Crystal  Symmetry  Case  Functional  Remark  Result
AbA AbA-stacked WSe2 bilayer at 0° twist  -  at -1% biaxial strain, sites lettered from the bottom, anions in capitals  rev-vdW-DF2  not checked against measurements; sensitive to the choice of valence shells  energy relative to AbA BcB stacking 70.23 meV per unit cell; vdW gap d_vdW (atomic plane to atomic plane) 3.794 Å
the gas-phase reaction InF3 + H2S → InF2(SH) + HF  -  -  ωB97M(2)//PBE0-D3(BJ)  not checked against measurements; the saddle lies below the separated products; the reactants first form a complex; the barrier from the reactants' complex may be much higher  one-step enthalpic barrier at 298 K, measured from the isolated reactants -52.9 kJ mol⁻¹
Rh  Fm-3m  free-standing 0.67 nm thick (110) film, 5 atomic layers  DFT-r2SCAN  this method missed its lab check on elements' work functions; magnetic here, unlike the bulk, perhaps spuriously  work function 4.39 eV
RuO(EtCp) adsorbed on Ru(0001)  -  -  RPBE//rev-vdW-DF2  the same calculation in rev-vdW-DF2 missed its lab check  ΔE_f [Ru(s), CH4(g), H2O(g), H2(g) reference] 8.23 eV
the fcc Cu(111) / 4 atomic planes of rock-salt HfN(001) / fcc Cu(111) junction  -  listed from the bottom up, matched at 15:8:15 surface cells, strained by up to 1.8%, close-packed rows parallel, the two leads aligned  RPBE  the same calculation in r2SCAN missed its lab check; an idealized interface  interfacial adhesion energy of the top Cu on HfN 1.28 J/m²
amorphous SiO2 (OH/Si = 1/6, modeled as Si36O75H6)  -  one CO molecule, at one cell's bottleneck, in a ring of 12 Si and 12 O atoms, centred 0.5 Å from the nearest atom of the undisturbed glass, closest contact C to H 2.50 Å  r2SCAN on r2SCAN+rVV10 geometries  not checked against measurements; the glass is a bond-switching model; the top is approximate, as no saddle converged  bottleneck energy of the easiest permeation path through the glass, relative to the permeant in vacuum 0.86 eV; diffusion barrier (highest point on the lowest-barrier path through the glass, relative to the lowest-energy site) 0.95 eV
Mg in place of Hf at the 180° domain wall on (010) in polar orthorhombic (Pca21) Hf0.5Zr0.5O2  -  with the tetragonal pattern reversed and the polar layers in register, which is locally Pbca, cations ordered in planes that alternate along c, charge -2, defect at (0, 0, 0) of the non-polar parent's cell, one defect per 53 Å² of wall, wall moving with oxygen crossing the cation plane  LDA on r2SCAN+rVV10 geometries  not checked against measurements  clean-wall barrier for an equal wall area 0.766 eV
the reaction NH3* + F* → NH2* + HF* on Si-terminated tetragonal MoSi2(112)  -  -  rev-vdW-DF2  -  TS N···H distance (bond cleavage) 1.46 Å; d_TS(H-F), forming bond 1.06 Å; magnitude of the TS imaginary frequency with the slab atoms held fixed 88 cm⁻¹; net QTAIM charge on the adsorbate in the transition state -0.79 e; ZPE correction to E_a,fwd -0.10 eV
interstitial N2 in amorphous InGaZnO_x (In:Ga:Zn = 4:1:1)  -  charge 0, as an N2 molecule, with N bonded to In at 2.41 Å, and N bonded to no metal  DFT-r2SCAN  a learned potential made the glass  length of the N-N bond 1.094 Å; highest harmonic LVM wavenumber of the defect in a rigid host 2384 cm⁻¹; average Bader effective charge of the N in question -0.05 e
amorphous In-Zn mixed oxide with a molar In-to-Zn ratio of 1:3  -  O atom (bonded to 4 Zn; to 3 Zn without the defect; 3.12 Å from the defect) at interstitial H (charge +1; as a hydroxyl; nearest metals Zn at 2.3 Å, In at 2.5 Å, Zn at 2.7 Å, Zn at 2.7 Å and Zn at 2.8 Å)  LAK on r2SCAN geometries  such values missed their lab check; a learned potential made the glass; includes a lasting rearrangement of the glass  ¹⁷O NMR quadrupolar coupling parameter C_Q -1.78 MHz
Ge(111), with one Cl on each top Ge atom  -  etch step (*Ge)GeCl3 + HCl(g) → *GeH + GeCl4(g) (HCl breaking the last Ge-Ge back bond; once the site has reacted with 2 HCl), 1.25 nm² cell  HSE06-D3(BJ)//r2SCAN+rVV10 with a ωB97M-V cluster correction  not checked against measurements; includes the strain of a crowded layer  adsorption energy of the reactant in the initial state, negative when bound -0.17 eV
SiH3(NMe2) adsorbed on bare θ-TaN(0001), ending in Ta  -  coverage 1.12 per nm², intact  r2SCAN+rVV10  the surface is metastable, as it has a lower form; at best metastable, as a reacted form is lower in r2SCAN+rVV10  adsorbate charge state from Bader charge analysis (net charge, electron gain negative) -0.94 e; Δφ upon adsorption -0.98 eV
amorphous In-Ga oxide (In:Ga = 1:1)  -  O atom (bonded to 3 In and 1 Ga; 3.21 Å from the defect) at interstitial H (charge -1; as a hydroxyl; nearest metals Ga at 2.5 Å, In at 2.7 Å, Ga at 2.8 Å, In at 3.1 Å and Ga at 3.3 Å)  HSE06 on r2SCAN geometries  such values missed their lab check; a learned potential made the glass; it may ionize in a larger cell; metals trap two of the electrons, and in HSE06 such forms are almost never as stable as charge +1; includes a lasting rearrangement of the glass; the sign means little, as η is near 1  ¹⁷O NMR quadrupolar coupling parameter C_Q 2.01 MHz
a-Al2O3 with 7.2 F/nm²  -  HfCl4 adsorbed, 1.11 nm² cell, gas at 10 Pa  transition-state theory on HSE06-D3(BJ)//r2SCAN+rVV10  not checked against measurements; includes a rearrangement of the surface; one patch of a glass that a learned potential made; the slab has a lower form  common logarithm of the fraction of sites occupied by the intact molecule at equilibrium at 250 °C, disregarding reactions 0.0
the gas-phase dissociative ionization e⁻ + ZnCl2(AsH3) → ZnCl(AsH3) + Cl⁺ + 2 e⁻  -  -  r2SCAN-D4//ωB97X-D3(BJ)  not checked against measurements  0 K thermochemical threshold energy 17.49 eV
low-cristobalite SiO2(101) with 4.9 single silanol groups per square nanometre  -  reaction O-H* + SiPh(OMe)3 → O-Si(OMe)3* + C6H6 (first ligand exchange), 1.63 nm² cell  transition-state theory on r2SCAN+rVV10  this method missed its lab check on barriers  log₁₀ of the first-order rate constant for reaction from the adsorbed state, in s⁻¹, at 100 °C -8.0; log₁₀ of the first-order rate constant for reaction from the adsorbed state, in s⁻¹, at 200 °C -3.6; log₁₀ of the first-order rate constant for reaction from the adsorbed state, in s⁻¹, at 300 °C -0.8; log₁₀ of the first-order rate constant for reaction from the adsorbed state, in s⁻¹, at 400 °C 1.2
F loss from POF⁺ to give PO⁺ in the gas phase  -  -  ωB97M-V//ωB97X-D3(BJ)  not checked against measurements  energy change on dissociation at 0 K 2.05 eV
β-Ga2O3  C2/m  P on Ga's site, tetrahedral Ga site, charge +2, no free-carrier scattering, 1e20 defects/cm³, averaged over directions  PBEsol (partly with r2SCAN force constants) + T-matrix and Boltzmann transport  the same calculation in r2SCAN missed its lab check on dopants that give free carriers; the defect's scattering is probably a little low  lattice contribution to the thermal conductivity at 200 K 22.1 W/m·K; lattice contribution to the thermal conductivity at 400 K 10.8 W/m·K; lattice contribution to the thermal conductivity at 600 K 7.26 W/m·K
monoclinic HfO2  P21/c  Ti on Hf's site next to interstitial N, in its lowest form at each charge  DFT-HSE06  not checked against measurements  (+/-) transition level above the valence band 2.66 eV; pressure coefficient of the (+1/-1) charge transition level with respect to the valence band edge 18 meV/GPa; linear pressure coefficient of E_CBM − ε(+1/-1) -18 meV/GPa
a-InGaZnO4 (low density, 4.75 g/cc)  -  In atom (bonded to 6 O at 2.08 to 2.31 Å), defect-free, quenched sample 7  HSE06 on r2SCAN geometries  such values missed their lab check, which had only other elements; a learned potential made the glass  ¹¹⁵In quadrupole coupling C_Q (eQV_zz/h) 151 MHz
the gas-phase dissociative ionization e⁻ + CClI2 → CClI + I⁺ + 2 e⁻  -  -  CCSD(T)//ωB97X-D3(BJ)  not checked against measurements  0 K thermochemical threshold energy 11.95 eV
AlN  P63mc  Te_N at the (10-10) IDB* inversion domain boundary, charge +1  DFT-r2SCAN  not checked against measurements  E_seg at the site nearest the fault plane, negative for binding 0.178 eV; E_seg at the most stable site near the fault, negative for binding -0.115 eV
clean CoSi2(111) surface with Si–Co–Si trilayer termination  -  C atom (bonded to 2 C and N) of intact adsorbed aniline, coverage 0.91 per nm²  r2SCAN ΔSCF on r2SCAN+rVV10 geometries  not checked against measurements  core-level C 1s binding-energy shift (relative to C bonded to N and 2 C in gaseous aniline, after adding the adsorbate-free surface's work function) -0.27 eV; initial-state part of the C 1s shift (relative to C bonded to N and 2 C in gaseous aniline, after adding the adsorbate-free surface's work function) 1.92 eV; final-state (screening) part of the C 1s shift (relative to C bonded to N and 2 C in gaseous aniline, after adding the adsorbate-free surface's work function) -2.19 eV
clean W(110) surface  -  reaction [C8H20NSi]* + HfCp(NMe2)3 → NMe2* + [C8H20NSi]Hf(C5H5)(NMe2)2* (HfCp(NMe2)3 = (cyclopentadienyl)tris(dimethylamido)hafnium) at a full inhibitor layer of butyl(dimethylamino)dimethylsilane (bound by SiMe2(nBu)(NMe2) → SiC8H20N* + ½ H2; 2.0 per nm²), 1.48 nm² cell, gas at 10 Pa  transition-state theory on r2SCAN+rVV10  not checked against measurements; a structure isn't fully relaxed; from a constrained structure, not a true saddle; the final products' energy is unknown; with estimated vibrations  log10(r_net / s⁻¹) per site at 150 °C, competing reactions neglected -48.3; log10(r_net / s⁻¹) per site at 250 °C, competing reactions neglected -40.4; log10(r_net / s⁻¹) per site at 350 °C, competing reactions neglected -35.1
isolated neutral Zr–Pb atom pair  -  lowest electronic state found, relative to the separate atoms  scalar-relativistic LDA  not checked against measurements  interatomic potential at 0.8 Å 733.8 eV; interatomic potential at 0.9 Å 450.1 eV; interatomic potential at 1 Å 284.6 eV
Si(111) bearing one H per top Si atom, following adsorption of 3.5 HCl per nm²  -  reaction HCl(g) → HCl(surface, split or whole), 1.15 nm² cell  r2SCAN+rVV10  this method missed its lab check on metals; a rebuilt layer, which a real surface needn't reach  ΔE_r averaged over coverage from 0 to this value -0.69 eV; mean energy change of the reaction on going from 2.6 nm⁻² to this coverage -0.97 eV
NiSi(111) surface reaction SiCl2N(C(CH3)(NCH(CH3)2))(CH(CH3)2) → SiClN(C(CH3)(NCH(CH3)2))(CH(CH3)2) + Cl (Ni/Si termination, all species adsorbed)  -  -  harmonic transition-state theory on rev-vdW-DF2  this method missed its lab check on barriers; the barrier may be too low, as DFT didn't follow the whole path  log10 of the rate constant of the forward reaction in s⁻¹ at 200 °C 9.3; log10 of the rate constant of the forward reaction in s⁻¹ at 300 °C 9.8; log10 of the rate constant of the forward reaction in s⁻¹ at 400 °C 10.2
Si4O5N2 with an amorphous structure  -  reaction Si-O + NH3 → Si-NH2 + H-O of one molecule with one Si-O bond, at one 1.67 Å bond picked for a low transition state and for a low product, with the attacked Si bonded to 3 O and 1 N, and the leaving O to 2 Si at an angle of 91° to the bond, with the molecule beside it, before it reacts  r2SCAN+rVV10  a learned potential made the glass; other bonds change too; the molecule is no longer intact at the start  Si(attacked)–O(leaving) distance 2.95 Å; distance from the molecule-derived N to the attacked Si site 1.89 Å; distance of the transferred hydrogen atom from the molecule's nitrogen atom 1.03 Å; distance of the transferred hydrogen atom from the leaving oxygen atom 2.41 Å
zincblende SiGe  -  Mn(i) center, an ordered alloy, in its lowest form at each charge  DD-r2SCAN  not checked against measurements  (2+/+) double donor level above the valence band 0.26 eV; pressure coefficient of the (+2/+1) charge transition level with respect to the valence band edge -25 meV/GPa; linear pressure coefficient of E_CBM − ε(+2/+1) 8 meV/GPa
gas-phase reaction Ca(iPr-amd)2 → Ca(iPr-amd) + iPr-amd  -  iPr-amd: N,N'-diisopropylacetamidinato  a collision-limit estimate on ωB97M(2)//PBE0-D3(BJ)  not checked against measurements  upper-limit estimate of log10(k_∞ / s⁻¹) at T = 200 °C -26.4; upper-limit estimate of log10(k_∞ / s⁻¹) at T = 300 °C -18.2; upper-limit estimate of log10(k_∞ / s⁻¹) at T = 400 °C -12.4
gaseous MoH2Cl4  -  name: tetrachlorodihydridomolybdenum  PBE0-D3(BJ)//ωB97X-D3(BJ)  not checked against measurements  vertical detachment energy (VDE) of the structurally rearranged anion 3.10 eV
CO(ads) layer on ZrSi2(021) (Si-term., c < a < b)  -  0.92 nm² cell  harmonic free energies on rev-vdW-DF2  not checked against measurements; rough, and ignores reactions  θ_eq at 200 °C and 10 Pa CO 0.0 per nm²; θ_eq at 300 °C and 10 Pa CO 0.0 per nm²; θ_eq at 400 °C and 10 Pa CO 0.0 per nm²